Computed values

Compound & Symmetry & System & Theory & Remark & E_form [eV] \\
\hline
Ti₃SiO₈ & P2/m & neutral Ti-site vacancy (VTi) (site 1 of 2), 48 atoms per supercell, pure elements as reference & r2SCAN+D3(BJ) & - & 15.33 \\
CaCu₇O₁₂ & Im3̄ & neutral O-site vacancy (VO), 40 atoms per supercell, pure elements as reference & DFT (PBEsol) & - & 0.79 \\
Ta₅VC₃ & P3m1 & neutral vanadium-site vacancy (v_{V}), 36 atoms per supercell, pure elements as reference & OFR2 & doubtful: it includes the strain energy of another functional's geometry & 4.57 \\
SnGe₁₅ & Amm2 & neutral Ge-site vacancy (VGe) (site 7 of 11), 32-atom cell, Sn-rich growth conditions & r2SCAN meta-GGA & doubtful & 1.83 \\
SnGe₇Se₇Te & Pmm2 & neutral Ge-site vacancy (VGe) (site 1 of 5), 32 atoms per supercell, pure elements as reference & DFT (PBEsol) & - & 0.54 \\
LiNi₂IO₆ & R3 & neutral I-site vacancy (VI), 40 atoms per supercell, pure elements as reference & r2SCAN meta-GGA & doubtful: it includes the strain energy of another functional's geometry & 6.18 \\
Y₈Sb₃PTe₄ & R3̄m & neutral Sb-site vacancy (VSb), 32 atoms per supercell, pure elements as reference & DFT (PBEsol) & - & 3.27 \\
Ga₈P₃As₅ & R3m & neutral O interstitial defect (Oᵢ), 48 atoms per supercell, pure elements as reference & DFT (PBEsol) & - & -1.58 \\
In3Ga4PAs6 & P1 & neutral Ga-on-As antisite (site 2 of 6), 28-atom cell, from the pure elements & DFT (PBEsol) & - & 1.76 \\
Mo₈P₅ & Pm & neutral P-site vacancy (VP) (site 3 of 5), 26-atom cell, Mo-rich growth conditions & DFT-LDA & doubtful: it includes the strain energy of another functional's geometry & 2.17 \\
Ca₈N₄Se & I4̄m2 & neutral native Ca interstitial (Caᵢ), 26 atoms per supercell, pure elements as reference & r2SCAN meta-GGA & - & 1.46 \\
YCu₄Ga₈ & C2/m & neutral Ga-site vacancy (VGa) (site 3 of 4), 26 atoms per supercell, pure elements as reference & r2SCAN+rVV10 & - & 0.06 \\
Pt₃PdSe₈ & - & neutral Pt-on-Pd antisite (PtPd) in a sheet, 48 atoms per supercell, pure elements as reference & r2SCAN+rVV10 & - & -0.46 \\
In₄Ga₃Te₆Se & P1̄ & neutral native In interstitial (Inᵢ), 28 atoms per supercell, pure elements as reference & DFT-LDA & doubtful: it includes the strain energy of another functional's geometry & 0.47 \\
Mg₅Au₆Ga & C2/m & neutral Mg-on-Au antisite (MgAu) (next to 6 Au, 1 Ga and 7 Mg), 24 atoms per supercell, pure elements as reference & MACE-MPA-0 (machine-learned potential) & - & 0.59 \\
HfZrCSb & P6₃mc & neutral Sb-site vacancy (VSb), 32 atoms per supercell, pure elements as reference & DFT (PBEsol) & - & 2.33 \\